First-principles data

When O vacancy near the amorphous Al2O3/amorphous InGaZn4O7 interface (interface 2, depth 2.1 Å into a-Al2O3, 3 aluminum neighbors) is calculated with HSE06 (remark: one site in one model; a metastable level; not converged with the cell's size; this method missed its lab check), the ε_vert(+1→0) − E_VBM(a-InGaZn4O7) is 3.17 eV, the Franck-Condon relaxation energy in charge state 0 after the vertical transition from +1 is 1.02 eV, the ε_vert(0→+1) − E_VBM(a-InGaZn4O7) is 0.77 eV, the Franck-Condon relaxation energy in charge state +1 after the vertical transition from 0 is 1.38 eV and the mass-weighted displacement ΔQ between charge states +1 and 0 is 3.4 amu^½ Å.

We ran HSE06 on O vacancy near the amorphous HfO2/amorphous InGaZn4O7 interface (5.5 Å from interface 1 in a-InGaZn4O7, coordinated by 1 In and 3 Zn) (remark: one site in one model; one charge is only metastable; the glass itself may hold the carrier; a nearby site is lower; a lower state of another sort isn't counted; not converged with the cell's size; a lower structure may be missing; this method missed its lab check; includes rebonding) and found that its ε_vert(+1→+2) − E_VBM(a-InGaZn4O7) is 1.74 eV, its Franck-Condon relaxation energy in charge state +2 after the vertical transition from +1 is 1.02 eV and its mass-weighted displacement ΔQ between charge states +2 and +1 is 5.6 amu^½ Å.